{"compound": "iridium monosilicide", "space_group": "Pnma, orthorhombic", "system": "native Ir interstitial (Ir_i)", "method": "r²SCAN", "remark": "the crystal distorts easily, so it may depend on the cell; may depend on the cell's size", "ΔV_rel, 192-site supercell [Å^3]": 17.8, "distance from the point-defect atom to the closest silicon atom [Å]": 2.30, "Bader charge of the Ir defect atom [e]": -1.78}
{"compound": "MgO", "space_group": "Fm-3m", "system": "P on O's site, in its lowest form at each charge", "method": "r²SCAN", "remark": "not checked against measurements", "defect relaxation volume in charge state -1 at EF = E_VBM [Å^3]": 24.8, "relaxation volume at charge -1, Fermi level at the bottom of the conduction band [Å^3]": 15.0, "formation energy shift per percent of tensile biaxial (001) strain, q = -1, at EF = EV [meV/%]": -358, "dE^f/dε under [110] uniaxial tension, charge state -1, EF = EV [meV/%]": -170}
{"compound": "ferroelectric orthorhombic hafnium(IV) oxide", "system": "Be interstitial (Be_i), in the energetically most favorable arrangement on its migration route", "method": "HSE06", "remark": "not checked against measurements", "defect relaxation volume in charge state +2 at EF = E_VBM [Å^3]": 4.8, "relaxation volume at charge +2, Fermi level at the bottom of the conduction band [Å^3]": 7.6}
{"compound": "elemental ruthenium", "space_group": "Fm-3m, cubic", "system": "tungsten replacing ruthenium at the intrinsic stacking fault on the (111) plane", "method": "r²SCAN (VASP)", "relaxation volume at a bulk-like site far from the fault plane [Å^3]": 2.5}